DFT results

DD-PBE0 on HSE06 geometries run on c-elemental silicon, Oᵢ-Zn_{Si} associate, charge -1, spin 1/2, about Cs symmetry, nucleus: Si with 3 Si at 2.33 to 2.36 Å and 1 Zn at 2.36 Å, 3.46 Å from the atom with the most spin finished: net spin on the atom (in its Voronoi cell) = 0.136 electrons
r2SCAN on HSE06 geometries run on monoclinic hafnium(IV) oxide, C_{O}-C_{O} associate, charge +1, spin 1/2, on the O site with 3 Hf at a mean 2.08 Å and the O site with 3 Hf at a mean 2.08 Å, about C1 symmetry, nucleus: Hf with 6 O at 2.04 to 2.25 Å and 1 C at 2.33 Å, 3.25 Å from the atom with the most spin finished: net spin on the atom (in its Voronoi cell) = 0.053 electrons
HSE06 hybrid DFT run on 4H-carborundum in P6₃mc, v_{C}-Mg_{Si} associate, 4H polytype, charge +1, spin 1/2, on the hexagonal site of Si and the quasi-cubic site of C, about C1 symmetry, nucleus: Si with 4 C at 1.85 to 1.89 Å, 1.85 Å from the atom with the most spin, mean of 2 alike finished: net spin on the atom (in its Voronoi cell) = 0.006 electrons, net s spin on the atom (in its PAW sphere) = -0.003 electrons, net p spin on the atom (in its PAW sphere) = -0.005 electrons, net d spin on the atom (in its PAW sphere) = 0.009 electrons
DD-PBE0 on HSE06 geometries run on α-quartz silicon(IV) oxide, Hᵢ-v_{Si} associate, charge +1, spin 1, about C1 symmetry, nucleus: Si with 4 O at 1.61 to 1.62 Å, 3.29 Å from the atom with the most spin finished: net spin on the atom (in its Voronoi cell) = 0.000 electrons
HSE06 hybrid DFT run on β-trisilicon tetranitride, P_{N} center, charge -1, spin 1/2, on the N site with 3 Si at a mean 1.74 Å, about C1 symmetry, nucleus: Si with 4 N at 1.71 to 1.73 Å, 4.77 Å from the atom with the most spin (remark: this charge is never the stable one) finished: net spin on the atom (in its Voronoi cell) = 0.018 electrons, net s spin on the atom (in its PAW sphere) = 0.008 electrons, net p spin on the atom (in its PAW sphere) = 0.009 electrons, net d spin on the atom (in its PAW sphere) = 0.001 electrons